DFT results

SrMg2(PO4)2 (P-3) (at 300 K) was studied in r2SCAN, where its phonon thermal conductivity along the a axis equals 2.3 W/(m K), its phonon thermal conductivity along b equals 2.3 W/(m K) and its κL along c equals 2.1 W/(m K).
Within r2SCAN, KBe2(BO3)F2 (R-3c, No. 167) (at 300 K) is found to have a phonon thermal conductivity along the a axis of 5.0 W/(m K), a phonon thermal conductivity along b of 5.0 W/(m K) and a κL along c of 1.3 W/(m K). Measurements on KBe2(BO3)F2 (R32) find a thermal conductivity of 2.5 W/(m K) (single crystal).